Computed values

GGA-PBEsol gives a sheet of W2MoS6 (-0.5% biaxial strain in its plane) a directionally averaged hole effective mass (harmonic mean) of 0.478 m_e, a strain energy of 0.963 meV per atom and a mean normal membrane stress (tension positive) of -0.926 N/m. rSCAN predicts that Li2TaNbO6 (R-3) (-3.6% uniaxial strain along [0001]) has a directionally averaged hole effective mass (harmonic mean) of 0.807 m_e.